Computed values

| Compound | Symmetry | Case | Theory | Remark | Result |
|---|---|---|---|---|---|
| Ge(100)-2×1 saturated with one OH and one H per dimer (OH groups aligned on one side of the row) | - | band of the Hf-O stretch of OH bonded to Ge and Hf (mixed with the antisymmetric Hf-Cl stretch of Cl bonded to Hf; one mode per cell) at the reacting site after the step O-H* + HfCl4 → O-HfCl3* + HCl, cell area 1.3 nm² | r²SCAN+rVV10 | the product may have lower forms | band position (harmonic approximation) 373 cm⁻¹; vibrational wavenumber in the harmonic approximation with hydrogen exchanged for deuterium 366 cm⁻¹ |
| elementary step N₂O* → N₂* + O* on Rh(111) precovered with 1.9 cyclopentadienyl groups per nm² | - | surface cell area 1.57 nm² | RPBE//rev-vdW-DF2 | - | reverse barrier height, Eb,rev, from products at infinite separation on the surface 2.45 eV; apparent activation energy relative to the gas-phase reactant 0.22 eV |
| individual Na adatom on a bare (1̄11)-oriented monoclinic ZrO₂ substrate | - | - | transition-state theory on rev-vdW-DF2 with r²SCAN+rVV10's prefactor | the same calculation in r2SCAN+rVV10 missed its lab check on barriers | adatom hop rate per path along the easy diffusion direction at 25 °C 320000 s⁻¹; adatom hop rate per path along the easy diffusion direction at 100 °C 8.7e+06 s⁻¹; adatom hop rate per path along the easy diffusion direction at 250 °C 3.8e+08 s⁻¹; adatom hop rate per path along the easy diffusion direction at 400 °C 3.1e+09 s⁻¹ |
| O-vacancy defect with NH added, near the a-La₂O₃/a-SiO₂ heterointerface | - | at a depth of 1.8 Å in amorphous La₂O₃ from interface 1 | HISS | one site in one model; a metastable level in HSE06; the glass itself may hold the carrier; the same calculation in HSE06 missed its lab check | defect level (0/-1) above EV of a-La₂O₃ 4.90 eV |
| reaction Ru(CH2CHCHCH2)(PhEt)(g) + 13 O2(g) → Ru(s) + 12 CO2(g) + 6 H2(g) + 2 H2O(g) | - | PhEt: ethylbenzene | CCSD(T) with measured sublimation enthalpies | - | change in enthalpy on reaction, ΔH, at 298 K -55.59 eV |
| perovskite-type BaZrO₃ with 2 Al on the Zr sublattice and 1 vacancy on the O sublattice per 8 formula units | - | lowest-energy ordering among those sampled, stress-free, SG Amm2, pseudocubic lattice parameters ordered a ≤ b ≤ c | DFT (LDA) | not checked against measurements | a 4.061 Å; b 4.061 Å; length of lattice vector c 4.130 Å; V/f.u. 68.12 Å^3; average bond angle at anions shared by neighboring octahedra 169.0 degrees; maximum lattice angle deviation from 90° 0.1 degrees |
| HfZrO4 | Cmmm | Se on O's site, on the 4j site with 2 Hf + 1 Zr neighbours at a mean 2.10 Å | DD-RSH-CAM | - | ε(+4/0) − Ev 2.93 eV; Ec − ε(+4/0) 3.59 eV |
| α-cristobalite SiO2(101) with 4.9 single silanols per nm² | - | band of the Si-O stretch of OH bonded to Si (mixed with the motion of the slab's own bonds; bend of OH bonded to Si; the lower in wavenumber of 2 such; one mode per cell) at the reacting site after the step O-HfI3* + H → O-HfI2* + HI (earlier: HfI4 binds at O-H and loses I as HI), 1.6 nm² cell | rev-vdW-DF2 | such values missed their lab check in r2SCAN+rVV10; the product may have lower forms; less sure, as it couples to atoms that were held | band position (harmonic approximation) 851 cm⁻¹ |
| amorphous In-Ga oxide (In:Ga = 1:5) | - | Ga atom (bonded to 5 O at 1.90 to 1.98 Å), defect-free, quenched sample 7 | DFT-r2SCAN | such values missed their lab check; a learned potential made the glass | C_Q (e²qQ/h) of ⁷¹Ga 13.8 MHz; EFG asymmetry parameter η 0.28 |
| wurtzite AlN | - | substitutional Li on the Al site (Li_Al) | DFT-HSE06 | - | minimum Li–N interatomic distance in charge state +1 1.89 Å; off-center distance of the Li dopant, charge state +1 0.13 Å |
| CH₃OH* → CH₂OH* + H*, Ir(111), 2.5 Me-amd nm⁻² precoverage | - | 1.61 nm² cell, Me-amd: N,N'-dimethylacetamidinate | r²SCAN+rVV10//rev-vdW-DF2 | not checked against measurements | ΔEr (each adsorbed species calculated separately) -0.26 eV |
| O-vacancy defect in an a-Sn-Zn-O film composition of Sn:Zn = 1:1 (atomic) | - | site-averaged value | DFT-HSE06 | a learned potential made the glass; not checked against measurements | smallest single-jump barrier for the vacancy to move, charge +2 0.54 eV |
| WSi2 | I4/mmm | interstitial P, most stable site, P next to 4 Si and 3 W, host Si displaced off the lattice sites, P taken from PH3 with release of H2 | RPBE on rescaled r²SCAN geometries | not checked against measurements | solution energy without ZPE correction 6.39 eV; E_sol incl. r2SCAN ZPE 6.24 eV |
| Nb(CH3)3Cl2 adsorbed on Si-terminated NbSi2(10-12) precovered with 3.3 N(CH3)2 per nm² | - | 1.53 nm² cell | optB88-vdW//rev-vdW-DF2 | the same calculation in rev-vdW-DF2 missed its lab check on clean surfaces; the layer rearranges into a higher form than its reference, and a lower one may exist; the search may have missed a lower arrangement of the layer | adsorption energy E_ads (negative = bound) -0.76 eV; ΔE_ads relative to the clean surface (positive = weaker adsorption) 0.80 eV |
| gas-phase abstraction from Hf(CH₃O)₄ by atomic chlorine to form Hf(CH₃O)₃(HCHO) and HCl | - | - | PW6B95-D3(BJ)//ωB97X-D3(BJ) | the same calculation in ωB97M-V missed its lab check on transition metals' reaction enthalpies | ΔrH(298 K) -41.2 kJ mol⁻¹ |
| individual Ge atom on the (100) surface of Mo | - | - | DFT-PBEsol | not checked against measurements | E_ads (vs. isolated atom, negative = bound) -6.461 eV |